Calculated properties

DFT-r2SCAN gives the (10-10) facet of CaAu2AgZn2 [P-3m1, no. 164] (7.7 Å thick film) (remark: doubtful) a near-Fermi-level density of states (DOS, window half-width ≈ 0.2 eV) of 0.285 states/eV per atom.